Calculated properties

Calculations on SrCa2O3 (P-3m1) with HSE06 hybrid DFT yield a ΔEf of -2.93 eV atom⁻¹.
With MGGAC, we obtain for a (010)-oriented film of Al2GaNiPd2Hf3 (~12 Å slab cut parallel to {10-10} of the hexagonal parent structure, with Pt occupying the outermost Pd sites) a work function of 4.32 eV.
With rVV10, we obtain for monoclinic PtZrSe4 (C2/m) a G_Hill of 13.76 GPa, a modulus of elasticity (Hill average) of 36.42 GPa and a Poisson's ratio (Voigt–Reuss–Hill average) of 0.324.
With DSH, we obtain for monoclinic CuAsO4 (C2/c) a computed largest energy gap near the Fermi level of 4.455 eV and a computed electronic gap between occupied and empty levels of 4.455 eV.
With r2SCAN+SOC, we obtain for orthorhombic Pd2Mg (001) (Pnma) (film 16.2 angstroms in thickness) a surface formation energy of 1.51 J/m^2.
Calculations on monoclinic TbHO2 (010) (film 3.6 angstroms in thickness) with GAM yield an electron affinity χ of 2.98 eV.
Calculations on tetragonal Ga2Ti2Hf (100) (P4/mbm) (film 7.2 angstroms in thickness) with HSE06 hybrid DFT yield a work function of 4.04 eV.
With r2SCAN+D3(BJ), we obtain for substitutional Rh on the Mo site (Rh_Mo) in rhombohedral MoS2 (dopant: Rh, 7.69%) a cell spin magnetic moment of 3 μB and a largest atomic spin magnetic moment of 0.601 μB.